Computed values

Task: estimate the r²SCAN result for Ba₂Pt₃In₅ [Ibam, No. 72].
Answer: mean Bader effective charge QB of Ba 1.31 e, mean Bader effective charge QB of Pt -1.28 e and mean Bader effective charge QB of In 0.24 e

Task: estimate the r²SCAN result for PtCuZn [Imm2, No. 44].
Answer: unscreened plasma energy of the conduction electrons 7.05 eV, lowest principal unscreened plasma frequency 6.16 eV, energy of the lowest plasmon mode 15.46 eV, −ε1/ε2 at 633 nm 0.38, total solar absorptance of an opaque surface 33 % and visible light transmittance of a 10 nm film 28 %

Q: What does r²SCAN give for ZrPd3Zn2 [P4/mmm]?
A: The average volume of zirconium atoms by Bader partitioning is 14.4 Å^3, the average volume of palladium atoms by Bader partitioning is 18.2 Å^3 and the average volume of zinc atoms by Bader partitioning is 11.4 Å^3.

Task: estimate the r²SCAN result for La₂YHfN₄ [P2/m, No. 10].
Answer: La 5d partial density of states at the Fermi level per eV per La atom 0.34, La 4f partial density of states at the Fermi level per eV per La atom 0.053, Y 4d partial density of states at the Fermi level per eV per Y atom 0.15, Hf 5d partial density of states at the Fermi level per eV per Hf atom 0.19 and N 2p partial density of states at the Fermi level per eV per N atom 0.059